Formula & System & Theory & Remark & log10(k_rev/s⁻¹) with zero-point energy correction at 125 °C & log10(k_rev/s⁻¹) with zero-point energy correction at 400 °C \\
\hline
interface between SiO2 and Si(001) in model 2 & Si dangling bond (backed by three Si, a centre of the Pb family) near the interface, 1.1 Å into the Si from interface 1, total charge +1, reaction: Si-H → bare Si + H in a nearby bond & r²SCAN + transition-state theory with a kT/h prefactor & one path at one site in one model; the same calculation in HSE06 missed its lab check & 4.9 & 8.4 \\